Sc4Pd3In (R-3m) | r²SCAN | density of states within about 0.2 eV of the Fermi level 0.552 states/eV per atom | shear modulus (Hill average) 37.07 GPa | Young's modulus (Hill average) 99.68 GPa | elastic constant C11 158.0 GPa | elastic constant C12 89.27 GPa | elastic constant C13 73.87 GPa
Ti3NbC2N2 (R3m) | AM05 | density of states within about 0.2 eV of the Fermi level 0.367 states/eV per atom
CoNi2Sn (P4/mmm), on the lattice of RhNi2Sn | TASK | density of states within about 0.2 eV of the Fermi level 0.719 states/eV per atom | mean Fermi velocity 3.384 10⁵ m/s | spin polarisation near the Fermi level -33.91 % | largest spin moment on one atom 1.972 μB
Sn4C3O (Cmmm) | optPBE-vdW | density of states within about 0.2 eV of the Fermi level 0.198 states/eV per atom
B2 CoFe (Pm-3m), +1.6% uniaxial strain along [001] | GGA-PBEsol | density of states within about 0.2 eV of the Fermi level 0.828 states/eV per atom | mean Fermi velocity 3.587 10⁵ m/s | spin polarisation near the Fermi level -62.36 % | largest spin moment on one atom 2.716 μB | magnetocrystalline anisotropy (positive for an easy axis) 0.019 meV/atom | magnetocrystalline anisotropy per volume (positive for an easy axis) 0.271 MJ/m³ [measured: unstrained Fe0.5Co0.5 (alloy): magnetic anisotropy constant = -0.0068 MJ/m³ (293 K, K1); unstrained CoFe (Pm-3m): ordered moment = 2.9 μB (for Fe)]
Ti3Se4Te2 (C2/m) | DFT-LDA | density of states within about 0.2 eV of the Fermi level 0.395 states/eV per atom
B5N2PAs2 (R3m) | GGA-PBEsol | density of states within about 0.2 eV of the Fermi level 0.034 states/eV per atom
AgSnBi2Te4 (P2/m), at 2 GPa | GGA-PBEsol (remark: doubtful) | density of states within about 0.2 eV of the Fermi level 0.566 states/eV per atom